1. HfPtSSe<sub>3</sub> (P3m1, #156): r2SCAN+D3(BJ) ΔH<sub>f</sub> -1.08 eV atom⁻¹